Simulation summary

* AlHI2(a) → AlI2(a) + H(a) on the Al-terminated (10-11) face of Ni2Al3: RPBE//rev-vdW-DF2 (remark: this method puts whole depositions too far uphill) reaction energy E_rxn, non-interacting separate adsorbates -0.01 eV
* reaction (Cp)* → cyclo[CCHCHCHCH]* + H* on Al-terminated D023-ZrAl3(110): RPBE//rev-vdW-DF2 (remark: not checked against measurements) reaction energy E_rxn, non-interacting separate adsorbates 0.30 eV
* SiIOH(ads) → SiOH(ads) + I(ads) on tetragonal MoSi2(110) (Mo/Si termination): r²SCAN+rVV10//rev-vdW-DF2 (remark: not checked against measurements) reaction energy E_rxn, non-interacting separate adsorbates -0.26 eV
* surface reaction BCl(ads) → B(ads) + Cl(ads) on Rh(100): rev-vdW-DF2 (remark: not checked against measurements) reaction energy E_rxn, non-interacting separate adsorbates -0.71 eV
* the reaction H2O* → OH* + H* on Ir(111) precovered with 1.9 (EtCp) per nm², 1.61 nm² cell: rev-vdW-DF2 (remark: not checked against measurements) reaction energy E_rxn, non-interacting separate adsorbates 0.28 eV
* CHCCHCC* → CHCC* + CHC* on Al-terminated NiAl(100): optB88-vdW//rev-vdW-DF2 (remark: not checked against measurements) reaction energy E_rxn, non-interacting separate adsorbates -0.05 eV
* RuAl(110) with 1.0 F per nm² on its terrace, etch step *RuF + *F → RuF2(g) (the Ru is an adatom, and takes F from the terrace), 1.00 nm² cell: rev-vdW-DF2//r²SCAN+rVV10 (remark: not checked against measurements; its electronic state is in doubt; r2SCAN+rVV10's magnetism here may be an artefact) reaction energy to the adsorbed product in its most stable configuration found 0.01 eV
* the reaction CHCN* → CHC* + N* on Al/Cu-terminated θ-CuAl2(101): RPBE//rev-vdW-DF2 (remark: not checked against measurements; the surface itself rearranges) reaction energy E_rxn, non-interacting separate adsorbates 0.52 eV